Pt2HfO6 in Pmn21 was studied in DFT-r2SCAN, where its lattice thermal conductivity along a at 300 K by the Boltzmann equation in r2SCAN equals 45.44 W/(m K), its lattice thermal conductivity along b at 300 K by the Boltzmann equation in r2SCAN equals 17.16 W/(m K), its lattice thermal conductivity along c at 300 K by the Boltzmann equation in r2SCAN equals 21.38 W/(m K), its free path beyond which half of the heat is carried at 300 K by the Boltzmann equation in r2SCAN equals 93.7 nm, its mean lattice thermal conductivity with one isotope of each element at 300 K by the Boltzmann equation in r2SCAN equals 28.22 W/(m K) and its share of the heat-carrying phonons' scattering that is by four-phonon collisions at 300 K by the Boltzmann equation in r2SCAN equals 3.0 %.
LiGa2 in P63/mmc was studied in DFT-r2SCAN, where its phonon-limited resistivity at 300 K along the best direction in r2SCAN equals 11.32 μΩ cm, its ratio of the highest to the lowest resistivity by direction in r2SCAN equals 2.12, its phonon-limited resistivity at 77 K by Ziman's formula in r2SCAN equals 3.33 μΩ cm, its rise of the phonon-limited resistivity with temperature at 300 K in r2SCAN equals 0.353 % per K, its Drude lifetime of the electrons at 300 K in r2SCAN equals 5.5 fs and its plasma energy in r2SCAN equals 7.11 eV.
Pd2P3S in C2/c was studied in r2SCAN+rVV10, where its bulk modulus equals 89 GPa.
Bi2O2Se in I4/mmm was studied in DFT-HSE06, where its computed least direct gap equals 2.19 eV, its density equals 9.55 g/cm³ and its energy above competing phases equals -29 meV/atom.